Calculated properties

| Crystal | Space group | System | Functional | Remark | Result |
|---|---|---|---|---|---|
| As2 S1 Sc3 | Immm | -3% biaxial strain in the (100) plane | N12-SX | doubtful: the average over energy may be far from the value at the Fermi level itself, and can even change the other way | electronic density of states near the Fermi level (within about 0.2 eV) 0.208 states/eV per atom |
| Ag1 Ca2 Pd2 | Immm | - | r²SCAN+rVV10 | doubtful: it includes the strain energy of another functional's geometry | E_f -0.6 eV atom⁻¹ |
| As1 Ga1 In2 P2 | Imm2 | - | PET-MAD-S 1.6 (machine-learned potential) | - | volume per atom 25 Å³ per atom |
| Li1 O2 Ta1 | P6₃/mmc | - | DFT (LDA) | - | c13 54.38 GPa; c33 270.6 GPa; c44 70.51 GPa; ν (Hill average) 0.228; longitudinal sound speed in the polycrystalline material 5.898 km s⁻¹; polycrystalline transverse sound velocity 3.501 km s⁻¹ |
| Pd1 Te1 Y2 | R-3m | - | SevenNet-0 (machine-learned potential) | - | volume per atom 28 Å³ per atom |
| Zr2InGa | P4/mmm | - | r²SCAN+SOC | - | electronic density of states near the Fermi level (within about 0.2 eV) 0.617 states/eV per atom |
| Ag2MgZnAs2 | P-4m2 | - | GAM | without LO-TO splitting | highest phonon wavenumber at q = 0 (without LO–TO splitting) 194 cm⁻¹ |
| ordered Mg₀.₅Zn₀.₅La | P4/mmm | - | MACE-MPA-0 (machine-learned potential) | - | arithmetic mean of the Voigt and Reuss shear moduli 20.81 GPa; aggregate Young's modulus Y (VRH) 53.04 GPa; c11 54.55 GPa; c12 31.73 GPa; c13 32.15 GPa; c33 51.82 GPa |
| thallium aluminum molybdate | P-3m1 | - | DFT (PBEsol) | - | volume per atom 16 Å³ per atom |
| Ag2 Ba1 Hf1 S4 | I222 | - | PET-OMat-S+D3(BJ) (machine-learned potential) | - | E_f -1.2 eV atom⁻¹ |
| Al2 Ga3 Ru1 | R-3m | - | DFT (PBEsol) | - | E_f -0.1 eV atom⁻¹ |
| Ge1 Ti1 Zn2 | P4/mmm | - | DFT (r2SCAN) | - | calculated bandgap energy 0.0 eV |
| Ru1 V4 W1 | Cmmm | - | PET-MAD-S 1.6 (machine-learned potential) | - | volume per atom 14 Å³ per atom |
| In1 Lu2 N5 Sc2 | R3m | - | DFT (PBEsol) | - | minimum optical phonon frequency ω_min at the Γ point (imaginary modes negative) 77.36 cm⁻¹ |
| Ca3 O4 Zn1 | Pm-3m | - | PBE0@PBE | - | calculated bandgap energy 3.4 eV |
| Cu3 Ti1 | Pmmn | - | r²SCAN+D3(BJ)-ATM | - | volume per atom 12 Å³ per atom |